| Compound | Space group | Case | Theory | Remark | Net magnetic moment [μB/atom] |
|---|---|---|---|---|---|
| Ba2Mn3As2O2 | I4/mmm | - | r2SCAN meta-GGA | not the ground state | 1.10 |
| CrWN2 | P-6m2 | -1% biaxial strain parallel to (0001) | DFT (PBEsol) | - | 0.06 |
| CoCu | P6_3/mmc | - | DFT (PBEsol) | - | 0.76 |
| RuSbBr6 | P-31m | cell parameters taken from RuIrBr6 | DFT-LDA | doubtful: the smearing may have much effect on the result | 0.00 |